Calculated properties

TaCuZn2 (P4mm) by DFT-r2SCAN → plasma frequency 6.21 eV, √⟨v_F²⟩ 7.33 ×10⁵ m/s, ρ0 × λ 9.84 ×10⁻¹⁶ Ω m², lowest free-carrier plasma energy 5.15 eV, maximum plasma energy ħω_p 6.68 eV, electrical resistivity times electron mean free path (ρ·λ) for transport along the best axis 8.50 ×10⁻¹⁶ Ω m²
Ti₄VS₈ (titanium vanadium sulfide) (C2/m, No. 12) by DFT-r2SCAN → plasma frequency 2.27 eV, √⟨v_F²⟩ 3.00 ×10⁵ m/s, ρ0 × λ 29.3 ×10⁻¹⁶ Ω m², lowest free-carrier plasma energy 0.73 eV, maximum plasma energy ħω_p 2.86 eV, electrical resistivity times electron mean free path (ρ·λ) for transport along the best axis 18.4 ×10⁻¹⁶ Ω m²
AgAu₉Sn₂ intermetallic (P-1, No. 2) by DFT-r2SCAN → plasma frequency 4.68 eV, √⟨v_F²⟩ 7.49 ×10⁵ m/s, ρ0 × λ 17.9 ×10⁻¹⁶ Ω m², lowest free-carrier plasma energy 4.44 eV, maximum plasma energy ħω_p 4.94 eV, electrical resistivity times electron mean free path (ρ·λ) for transport along the best axis 16.5 ×10⁻¹⁶ Ω m²
LaAgZnAl intermetallic (F-43m, No. 216) by DFT-r2SCAN → plasma frequency 5.46 eV, √⟨v_F²⟩ 8.35 ×10⁵ m/s, ρ0 × λ 13.8 ×10⁻¹⁶ Ω m²